Relaxed structures from a DFT study of N2 adsorbed on Al/Cu-terminated η2-CuAl(001) (axes b < c < a)

They can include metastable forms and reference structures, such as a clean host or a free molecule. Learned potentials proposed many of the starting structures, and made any amorphous part.

A slab (Al60Cu55N2), relaxed in rev-vdW-DF2 with the first 80 atoms held:
117
Lattice="11.861 0 0 -5.7262 10.3872 0 0 0 27.5" pbc="T T F"
Al 3.222 1.439 6
Cu 5.719 1.651 6.026
Al -0.295 3.516 6
Cu 2.202 3.728 6.026
Al 8.048 5.594 6
Cu -1.315 5.806 6.026
Al 4.531 7.671 6
Cu 7.028 7.883 6.026
Al 1.013 9.749 6
Cu 3.511 9.961 6.026
Al 8.217 1.863 6.053
Al 4.699 3.94 6.053
Al 1.182 6.018 6.053
Al -2.335 8.095 6.053
Al 6.008 10.173 6.053
Cu 1.074 1.818 7.314
Cu 9.417 3.895 7.314
Cu 5.9 5.973 7.314
Cu 2.382 8.05 7.314
Cu -1.135 10.128 7.314
Cu 10.333 1.429 7.399
Cu 6.815 3.507 7.399
Cu 3.298 5.584 7.399
Cu -0.219 7.662 7.399
Cu -3.737 9.739 7.399
Al 5.745 1.694 8.638
Al 2.228 3.772 8.638
Al -1.29 5.849 8.638
Al 7.054 7.926 8.638
Al 3.536 10.004 8.638
Al 2.954 0.985 8.86
Al -0.563 3.063 8.86
Al 7.78 5.14 8.86
Al 4.263 7.217 8.86
Al 0.745 9.295 8.86
Al 0.163 0.276 9.083
Al 8.507 2.353 9.083
Al 4.989 4.431 9.083
Al 1.472 6.508 9.083
Al -2.046 8.586 9.083
Cu 7.436 0.541 10.321
Cu 3.919 2.618 10.321
Cu 0.401 4.696 10.321
Cu -3.116 6.773 10.321
Cu 5.227 8.851 10.321
Cu 4.834 0.152 10.406
Cu 1.317 2.229 10.406
Cu -2.201 4.307 10.406
Cu 6.143 6.384 10.406
Cu 2.625 8.462 10.406
Al 9.552 0.107 11.668
Cu 0.189 0.319 11.694
Al 2.686 0.531 11.72
Al 6.035 2.185 11.668
Cu 8.532 2.397 11.694
Al -0.832 2.608 11.72
Al 2.517 4.262 11.668
Cu 5.015 4.474 11.694
Al 7.512 4.686 11.72
Al -1 6.34 11.668
Cu 1.497 6.551 11.694
Al 3.995 6.763 11.72
Al -4.518 8.417 11.668
Cu -2.02 8.629 11.694
Al 0.477 8.841 11.72
Cu 7.404 0.486 12.982
Cu 3.886 2.564 12.982
Cu 0.369 4.641 12.982
Cu -3.148 6.718 12.982
Cu 5.195 8.796 12.982
Cu 4.802 0.097 13.067
Cu 1.284 2.175 13.067
Cu -2.233 4.252 13.067
Cu 6.111 6.33 13.067
Cu 2.593 8.407 13.067
Al 0.214 0.362 14.305
Al 8.557 2.44 14.305
Al 5.04 4.517 14.305
Al 1.523 6.595 14.305
Al -1.995 8.672 14.305
Al 5.784 1.765 14.532
Al 2.268 3.84 14.526
Al -1.256 5.907 14.54
Al 7.094 7.995 14.526
Al 3.579 10.072 14.532
Al -0.527 3.107 14.749
Al 7.801 5.193 14.748
Al 2.984 1.038 14.759
Al 4.295 7.269 14.759
Al 0.778 9.35 14.764
Cu 10.233 1.305 16.088
Cu 6.754 3.36 16.088
Cu 3.217 5.446 16.071
Cu -0.3 7.525 16.072
Cu -3.819 9.601 16.071
Cu 7.693 0.977 16.165
Cu 4.179 3.058 16.181
Cu 0.655 5.137 16.177
Cu -2.853 7.209 16.177
Cu 5.487 9.291 16.181
Al 0.578 0.994 17.122
Al 5.417 5.142 17.122
Al 1.897 7.228 17.122
Al -1.621 9.306 17.122
Cu 7.872 5.293 17.25
Cu 3.042 1.144 17.264
Al 5.515 1.309 17.303
Al 8.897 3.015 17.299
Cu -0.474 3.217 17.25
Al 1.993 3.387 17.302
Al -1.539 5.428 17.303
Cu 4.359 7.371 17.264
Al 6.83 7.536 17.302
Cu 0.839 9.453 17.273
Al 3.31 9.617 17.303
N 8.603 2.52 19.266
N 8.493 2.336 20.361

A slab (Al60Cu55N2), relaxed in rev-vdW-DF2 with the first 80 atoms held:
117
Lattice="11.861 0 0 -5.7262 10.3872 0 0 0 27.5" pbc="T T F"
Al 3.222 1.439 6
Cu 5.719 1.651 6.026
Al -0.295 3.516 6
Cu 2.202 3.728 6.026
Al 8.048 5.594 6
Cu -1.315 5.806 6.026
Al 4.531 7.671 6
Cu 7.028 7.883 6.026
Al 1.013 9.749 6
Cu 3.511 9.961 6.026
Al 8.217 1.863 6.053
Al 4.699 3.94 6.053
Al 1.182 6.018 6.053
Al -2.335 8.095 6.053
Al 6.008 10.173 6.053
Cu 1.074 1.818 7.314
Cu 9.417 3.895 7.314
Cu 5.9 5.973 7.314
Cu 2.382 8.05 7.314
Cu -1.135 10.128 7.314
Cu 10.333 1.429 7.399
Cu 6.815 3.507 7.399
Cu 3.298 5.584 7.399
Cu -0.219 7.662 7.399
Cu -3.737 9.739 7.399
Al 5.745 1.694 8.638
Al 2.228 3.772 8.638
Al -1.29 5.849 8.638
Al 7.054 7.926 8.638
Al 3.536 10.004 8.638
Al 2.954 0.985 8.86
Al -0.563 3.063 8.86
Al 7.78 5.14 8.86
Al 4.263 7.217 8.86
Al 0.745 9.295 8.86
Al 0.163 0.276 9.083
Al 8.507 2.353 9.083
Al 4.989 4.431 9.083
Al 1.472 6.508 9.083
Al -2.046 8.586 9.083
Cu 7.436 0.541 10.321
Cu 3.919 2.618 10.321
Cu 0.401 4.696 10.321
Cu -3.116 6.773 10.321
Cu 5.227 8.851 10.321
Cu 4.834 0.152 10.406
Cu 1.317 2.229 10.406
Cu -2.201 4.307 10.406
Cu 6.143 6.384 10.406
Cu 2.625 8.462 10.406
Al 9.552 0.107 11.668
Cu 0.189 0.319 11.694
Al 2.686 0.531 11.72
Al 6.035 2.185 11.668
Cu 8.532 2.397 11.694
Al -0.832 2.608 11.72
Al 2.517 4.262 11.668
Cu 5.015 4.474 11.694
Al 7.512 4.686 11.72
Al -1 6.34 11.668
Cu 1.497 6.551 11.694
Al 3.995 6.763 11.72
Al -4.518 8.417 11.668
Cu -2.02 8.629 11.694
Al 0.477 8.841 11.72
Cu 7.404 0.486 12.982
Cu 3.886 2.564 12.982
Cu 0.369 4.641 12.982
Cu -3.148 6.718 12.982
Cu 5.195 8.796 12.982
Cu 4.802 0.097 13.067
Cu 1.284 2.175 13.067
Cu -2.233 4.252 13.067
Cu 6.111 6.33 13.067
Cu 2.593 8.407 13.067
Al 0.214 0.362 14.305
Al 8.557 2.44 14.305
Al 5.04 4.517 14.305
Al 1.523 6.595 14.305
Al -1.995 8.672 14.305
Al 5.786 1.763 14.526
Al 2.262 3.83 14.54
Al -1.249 5.918 14.526
Al 7.097 7.995 14.532
Al 3.575 10.075 14.532
Al 2.99 1.029 14.748
Al -0.542 3.115 14.749
Al 7.812 5.192 14.759
Al 4.295 7.273 14.764
Al 0.775 9.348 14.759
Cu 10.272 1.282 16.088
Cu 6.734 3.368 16.071
Cu 3.217 5.447 16.073
Cu -0.301 7.523 16.071
Cu -3.836 9.614 16.087
Cu 7.697 0.981 16.181
Cu 4.172 3.059 16.177
Cu 0.665 5.13 16.177
Cu -2.857 7.213 16.181
Cu 5.485 9.286 16.165
Al 8.935 3.064 17.122
Al 5.415 5.15 17.122
Al 1.897 7.228 17.122
Al -1.63 9.304 17.122
Cu 3.044 1.14 17.249
Al 0.554 0.937 17.299
Al 5.511 1.31 17.302
Cu -0.471 3.215 17.25
Al 1.979 3.35 17.303
Cu 7.877 5.293 17.264
Al -1.513 5.457 17.302
Cu 4.356 7.375 17.273
Al 6.827 7.538 17.302
Cu 0.833 9.453 17.264
Al 3.306 9.618 17.303
N 0.267 0.434 19.265
N 0.161 0.238 20.357

A slab (Al60Cu55N2), relaxed in rev-vdW-DF2 with the first 80 atoms held:
117
Lattice="11.861 0 0 -5.7262 10.3872 0 0 0 27.5" pbc="T T F"
Al 3.222 1.439 6
Cu 5.719 1.651 6.026
Al -0.295 3.516 6
Cu 2.202 3.728 6.026
Al 8.048 5.594 6
Cu -1.315 5.806 6.026
Al 4.531 7.671 6
Cu 7.028 7.883 6.026
Al 1.013 9.749 6
Cu 3.511 9.961 6.026
Al 8.217 1.863 6.053
Al 4.699 3.94 6.053
Al 1.182 6.018 6.053
Al -2.335 8.095 6.053
Al 6.008 10.173 6.053
Cu 1.074 1.818 7.314
Cu 9.417 3.895 7.314
Cu 5.9 5.973 7.314
Cu 2.382 8.05 7.314
Cu -1.135 10.128 7.314
Cu 10.333 1.429 7.399
Cu 6.815 3.507 7.399
Cu 3.298 5.584 7.399
Cu -0.219 7.662 7.399
Cu -3.737 9.739 7.399
Al 5.745 1.694 8.638
Al 2.228 3.772 8.638
Al -1.29 5.849 8.638
Al 7.054 7.926 8.638
Al 3.536 10.004 8.638
Al 2.954 0.985 8.86
Al -0.563 3.063 8.86
Al 7.78 5.14 8.86
Al 4.263 7.217 8.86
Al 0.745 9.295 8.86
Al 0.163 0.276 9.083
Al 8.507 2.353 9.083
Al 4.989 4.431 9.083
Al 1.472 6.508 9.083
Al -2.046 8.586 9.083
Cu 7.436 0.541 10.321
Cu 3.919 2.618 10.321
Cu 0.401 4.696 10.321
Cu -3.116 6.773 10.321
Cu 5.227 8.851 10.321
Cu 4.834 0.152 10.406
Cu 1.317 2.229 10.406
Cu -2.201 4.307 10.406
Cu 6.143 6.384 10.406
Cu 2.625 8.462 10.406
Al 9.552 0.107 11.668
Cu 0.189 0.319 11.694
Al 2.686 0.531 11.72
Al 6.035 2.185 11.668
Cu 8.532 2.397 11.694
Al -0.832 2.608 11.72
Al 2.517 4.262 11.668
Cu 5.015 4.474 11.694
Al 7.512 4.686 11.72
Al -1 6.34 11.668
Cu 1.497 6.551 11.694
Al 3.995 6.763 11.72
Al -4.518 8.417 11.668
Cu -2.02 8.629 11.694
Al 0.477 8.841 11.72
Cu 7.404 0.486 12.982
Cu 3.886 2.564 12.982
Cu 0.369 4.641 12.982
Cu -3.148 6.718 12.982
Cu 5.195 8.796 12.982
Cu 4.802 0.097 13.067
Cu 1.284 2.175 13.067
Cu -2.233 4.252 13.067
Cu 6.111 6.33 13.067
Cu 2.593 8.407 13.067
Al 0.214 0.362 14.305
Al 8.557 2.44 14.305
Al 5.04 4.517 14.305
Al 1.523 6.595 14.305
Al -1.995 8.672 14.305
Al 5.788 1.763 14.533
Al 2.267 3.842 14.533
Al -1.249 5.918 14.526
Al 7.088 7.985 14.54
Al 3.577 10.073 14.526
Al 7.816 5.184 14.748
Al 4.284 7.27 14.748
Al 2.987 1.04 14.764
Al -0.533 3.115 14.759
Al 0.777 9.347 14.759
Cu 10.251 1.291 16.071
Cu 6.716 3.382 16.088
Cu 3.237 5.437 16.088
Cu -0.301 7.523 16.071
Cu -3.818 9.602 16.073
Cu 7.696 0.981 16.181
Cu 4.176 3.054 16.165
Cu 0.662 5.136 16.181
Cu -2.862 7.214 16.177
Cu 5.491 9.286 16.177
Al 0.588 0.996 17.122
Al 8.922 3.072 17.122
Al 1.9 7.219 17.122
Al -1.62 9.306 17.122
Cu 7.87 5.295 17.249
Cu 4.355 7.371 17.25
Cu 3.047 1.143 17.273
Al 5.519 1.307 17.303
Cu -0.475 3.221 17.264
Al 1.998 3.386 17.304
Al 5.38 5.093 17.299
Al -1.524 5.465 17.302
Al 6.805 7.505 17.303
Cu 0.842 9.448 17.264
Al 3.313 9.613 17.302
N 5.093 4.603 19.267
N 4.988 4.424 20.362

A slab (Al60Cu55N2), relaxed in rev-vdW-DF2 with the first 80 atoms held:
117
Lattice="11.861 0 0 -5.7262 10.3872 0 0 0 27.5" pbc="T T F"
Al 3.222 1.439 6
Cu 5.719 1.651 6.026
Al -0.295 3.516 6
Cu 2.202 3.728 6.026
Al 8.048 5.594 6
Cu -1.315 5.806 6.026
Al 4.531 7.671 6
Cu 7.028 7.883 6.026
Al 1.013 9.749 6
Cu 3.511 9.961 6.026
Al 8.217 1.863 6.053
Al 4.699 3.94 6.053
Al 1.182 6.018 6.053
Al -2.335 8.095 6.053
Al 6.008 10.173 6.053
Cu 1.074 1.818 7.314
Cu 9.417 3.895 7.314
Cu 5.9 5.973 7.314
Cu 2.382 8.05 7.314
Cu -1.135 10.128 7.314
Cu 10.333 1.429 7.399
Cu 6.815 3.507 7.399
Cu 3.298 5.584 7.399
Cu -0.219 7.662 7.399
Cu -3.737 9.739 7.399
Al 5.745 1.694 8.638
Al 2.228 3.772 8.638
Al -1.29 5.849 8.638
Al 7.054 7.926 8.638
Al 3.536 10.004 8.638
Al 2.954 0.985 8.86
Al -0.563 3.063 8.86
Al 7.78 5.14 8.86
Al 4.263 7.217 8.86
Al 0.745 9.295 8.86
Al 0.163 0.276 9.083
Al 8.507 2.353 9.083
Al 4.989 4.431 9.083
Al 1.472 6.508 9.083
Al -2.046 8.586 9.083
Cu 7.436 0.541 10.321
Cu 3.919 2.618 10.321
Cu 0.401 4.696 10.321
Cu -3.116 6.773 10.321
Cu 5.227 8.851 10.321
Cu 4.834 0.152 10.406
Cu 1.317 2.229 10.406
Cu -2.201 4.307 10.406
Cu 6.143 6.384 10.406
Cu 2.625 8.462 10.406
Al 9.552 0.107 11.668
Cu 0.189 0.319 11.694
Al 2.686 0.531 11.72
Al 6.035 2.185 11.668
Cu 8.532 2.397 11.694
Al -0.832 2.608 11.72
Al 2.517 4.262 11.668
Cu 5.015 4.474 11.694
Al 7.512 4.686 11.72
Al -1 6.34 11.668
Cu 1.497 6.551 11.694
Al 3.995 6.763 11.72
Al -4.518 8.417 11.668
Cu -2.02 8.629 11.694
Al 0.477 8.841 11.72
Cu 7.404 0.486 12.982
Cu 3.886 2.564 12.982
Cu 0.369 4.641 12.982
Cu -3.148 6.718 12.982
Cu 5.195 8.796 12.982
Cu 4.802 0.097 13.067
Cu 1.284 2.175 13.067
Cu -2.233 4.252 13.067
Cu 6.111 6.33 13.067
Cu 2.593 8.407 13.067
Al 0.214 0.362 14.305
Al 8.557 2.44 14.305
Al 5.04 4.517 14.305
Al 1.523 6.595 14.305
Al -1.995 8.672 14.305
Al 5.788 1.763 14.532
Al 2.267 3.842 14.532
Al -1.249 5.918 14.526
Al 7.088 7.985 14.54
Al 3.577 10.072 14.526
Al 7.816 5.184 14.748
Al 4.284 7.27 14.748
Al 2.987 1.04 14.764
Al -0.533 3.115 14.759
Al 0.777 9.347 14.759
Cu 10.251 1.291 16.071
Cu 6.716 3.382 16.088
Cu 3.237 5.437 16.087
Cu -0.301 7.523 16.071
Cu -3.818 9.602 16.073
Cu 7.696 0.981 16.181
Cu 4.176 3.054 16.164
Cu 0.661 5.136 16.181
Cu -2.863 7.214 16.177
Cu 5.491 9.286 16.177
Al 0.588 0.996 17.122
Al 8.922 3.072 17.122
Al 1.9 7.219 17.122
Al -1.62 9.306 17.122
Cu 4.355 7.371 17.25
Cu 3.048 1.143 17.273
Al 5.518 1.307 17.302
Cu -0.476 3.221 17.264
Al 1.997 3.386 17.302
Al 5.379 5.092 17.298
Cu 7.87 5.295 17.25
Al -1.524 5.465 17.302
Al 6.805 7.505 17.303
Cu 0.842 9.448 17.264
Al 3.313 9.613 17.302
N 5.08 4.591 19.263
N 4.965 4.4 20.356

A slab (Al60Cu55N2), relaxed in rev-vdW-DF2 with the first 80 atoms held:
117
Lattice="11.861 0 0 -5.7262 10.3872 0 0 0 27.5" pbc="T T F"
Al 3.222 1.439 6
Cu 5.719 1.651 6.026
Al -0.295 3.516 6
Cu 2.202 3.728 6.026
Al 8.048 5.594 6
Cu -1.315 5.806 6.026
Al 4.531 7.671 6
Cu 7.028 7.883 6.026
Al 1.013 9.749 6
Cu 3.511 9.961 6.026
Al 8.217 1.863 6.053
Al 4.699 3.94 6.053
Al 1.182 6.018 6.053
Al -2.335 8.095 6.053
Al 6.008 10.173 6.053
Cu 1.074 1.818 7.314
Cu 9.417 3.895 7.314
Cu 5.9 5.973 7.314
Cu 2.382 8.05 7.314
Cu -1.135 10.128 7.314
Cu 10.333 1.429 7.399
Cu 6.815 3.507 7.399
Cu 3.298 5.584 7.399
Cu -0.219 7.662 7.399
Cu -3.737 9.739 7.399
Al 5.745 1.694 8.638
Al 2.228 3.772 8.638
Al -1.29 5.849 8.638
Al 7.054 7.926 8.638
Al 3.536 10.004 8.638
Al 2.954 0.985 8.86
Al -0.563 3.063 8.86
Al 7.78 5.14 8.86
Al 4.263 7.217 8.86
Al 0.745 9.295 8.86
Al 0.163 0.276 9.083
Al 8.507 2.353 9.083
Al 4.989 4.431 9.083
Al 1.472 6.508 9.083
Al -2.046 8.586 9.083
Cu 7.436 0.541 10.321
Cu 3.919 2.618 10.321
Cu 0.401 4.696 10.321
Cu -3.116 6.773 10.321
Cu 5.227 8.851 10.321
Cu 4.834 0.152 10.406
Cu 1.317 2.229 10.406
Cu -2.201 4.307 10.406
Cu 6.143 6.384 10.406
Cu 2.625 8.462 10.406
Al 9.552 0.107 11.668
Cu 0.189 0.319 11.694
Al 2.686 0.531 11.72
Al 6.035 2.185 11.668
Cu 8.532 2.397 11.694
Al -0.832 2.608 11.72
Al 2.517 4.262 11.668
Cu 5.015 4.474 11.694
Al 7.512 4.686 11.72
Al -1 6.34 11.668
Cu 1.497 6.551 11.694
Al 3.995 6.763 11.72
Al -4.518 8.417 11.668
Cu -2.02 8.629 11.694
Al 0.477 8.841 11.72
Cu 7.404 0.486 12.982
Cu 3.886 2.564 12.982
Cu 0.369 4.641 12.982
Cu -3.148 6.718 12.982
Cu 5.195 8.796 12.982
Cu 4.802 0.097 13.067
Cu 1.284 2.175 13.067
Cu -2.233 4.252 13.067
Cu 6.111 6.33 13.067
Cu 2.593 8.407 13.067
Al 0.214 0.362 14.305
Al 8.557 2.44 14.305
Al 5.04 4.517 14.305
Al 1.523 6.595 14.305
Al -1.995 8.672 14.305
Al 5.786 1.763 14.526
Al 2.262 3.83 14.54
Al -1.25 5.918 14.526
Al 7.096 7.995 14.533
Al 3.576 10.075 14.533
Al 2.99 1.029 14.748
Al -0.542 3.115 14.748
Al 7.812 5.192 14.759
Al 4.295 7.273 14.764
Al 0.775 9.348 14.759
Cu 10.272 1.282 16.088
Cu 6.734 3.368 16.071
Cu 3.217 5.447 16.073
Cu -0.301 7.523 16.071
Cu -3.836 9.614 16.088
Cu 7.697 0.981 16.181
Cu 4.173 3.059 16.177
Cu 0.665 5.131 16.177
Cu -2.857 7.214 16.181
Cu 5.485 9.286 16.166
Al 8.935 3.064 17.122
Al 5.415 5.151 17.122
Al 1.897 7.229 17.122
Al -1.63 9.304 17.122
Cu 3.044 1.14 17.25
Cu -0.471 3.216 17.25
Al 0.554 0.937 17.3
Al 5.511 1.31 17.302
Al 1.979 3.35 17.303
Cu 7.877 5.293 17.264
Al -1.513 5.458 17.302
Cu 4.356 7.376 17.273
Al 6.827 7.539 17.303
Cu 0.833 9.453 17.264
Al 3.306 9.618 17.303
N 0.266 0.449 19.269
N 0.156 0.265 20.363
